Calculations on gas-phase decomposition of the SeH(NCO)⁻ anion to NCO⁻ and neutral SeH with ωB97M-V//ωB97X-D3(BJ) (remark: not checked against measurements) yield a dissociation energy D_0 of 0.49 eV.
With scalar-relativistic CCSD(T), we obtain for the isolated neutral Ba–Pt diatomic system (lowest electronic state found, relative to the separated-atom limit) (remark: not checked against measurements) an interaction potential at an internuclear distance of 1.1 Å of 214.7 eV.
Calculations on the polar Pca2₁ phase of Hf$_{0.5}$Zr$_{0.5}$O$_{2}$ with 6.25 cat.% Ga and compensating vacancies on 1.56% of O sites (coherent with the (001) plane of the polar phase at +2% biaxial strain, in its own most stable orientation, one SQS supercell (Hf$_{15}$Zr$_{15}$Ga$_{2}$O$_{63}$)) with PBEsol (remark: not checked against measurements) yield a shortest axis of the pseudocubic unit cell of 4.965 Å, a b$_{pc}$ (a$_{pc}$ ≤ b$_{pc}$ ≤ c$_{pc}$) of 5.123 Å and a longest pseudocubic lattice constant of 5.340 Å.
Calculations on the reaction CF* → C* + F* on Rh(211) with r²SCAN+rVV10//rev-vdW-DF2 (remark: not checked against measurements; the slab's lower magnetic state isn't used) yield a reaction energy E$_{rxn}$, non-interacting separate adsorbates of -0.81 eV.
With rev-vdW-DF2, we obtain for arsenic incorporated at one Si lattice site 4.5 Å beneath the IrSi(011) surface (Si-terminated) (crystal axes b, a, c in order of increasing length) (remark: a whole plane shifted sideways, so it may depend on the slab's size) an As z-coordinate relative to the top atoms of the clean slab (positive towards vacuum) of -4.46 Å, a Δr(As) relative to the lattice site of 0.28 Å, a shortest As–Ir distance of 2.46 Å, a shortest As–Si distance of 2.84 Å, a q$_{Bader}$(As) of 0.28 e and a greatest distance moved by a host atom of 0.37 Å.
Calculations on the reaction cyclo[CH2CH2CH2CHCH2CH2CHCH]* → cod* + H* on Al/Ir-terminated IrAl(110) (cod: 1,5-cyclooctadiene) with optB88-vdW//rev-vdW-DF2 (remark: not checked against measurements) yield a reaction energy E$_{rxn}$, non-interacting separate adsorbates of -0.47 eV.
With r²SCAN+rVV10//rev-vdW-DF2, we obtain for the reaction Ru(dmbd)* + O* → Ru(CH3C(CH)C(CH2)CH3)* + OH* on Ru(0001) (dmbd: 2,3-dimethylbutadiene) (remark: the same calculation in rev-vdW-DF2 missed its lab check) an activation energy relative to the separately adsorbed reactants of 1.79 eV.
With HSE06, we obtain for the Co$_{Ga}$ defect in wurtzite GaN (P6$_{3}$mc) (global-minimum configuration found for each charge state) (remark: not checked against measurements) an Ω$_{rel}$ for q = -1 with E$_{F}$ at the valence-band maximum of 2.0 Å³, a trace of the relaxation volume tensor for q = -1, E$_{F}$ at the CBM of -4.1 Å³, a dΔE_f/dε for (001) in-plane biaxial strain (positive in tension), q = -1, ε$_{F}$ = 0 at the VBM of -16 meV/% and a rate of change of formation energy with axial tensile strain, stress applied along [100] only, charge -1, electron chemical potential at the valence band maximum of -5 meV/%.